Task: estimate the r2SCAN+rVV10 result for Cl6GaI (#4).
Answer: formation energy -0.9 eV per atom

Q: What does DFT-r2SCAN give for FeIr6V3 (#11)?
A: The formation energy is -0.5 eV per atom.